Calculated properties

transition state for the gas-phase protolysis reaction TaBr5 + H2O2 → Ta(OOH)Br4 + HBr, singlet pathway | ωB97X-D3(BJ) | bond-forming H···Br distance 1.55 Å | Mayer bond order of the forming H-Br bond 0.71
the transition state of the gas-phase addition MoO2Cl2 + HBr → MoO(OH)BrCl2, singlet path | ωB97X-D3(BJ) | H···Br separation in the bond undergoing cleavage 1.74 Å | MBO(H–Br) for the breaking bond 0.45 | bond-forming Mo···Br distance 2.92 Å | Mayer bond order of the forming Mo-Br bond 0.51 | bond-forming H···O distance 1.18 Å | Mayer bond order of the forming H-O bond 0.47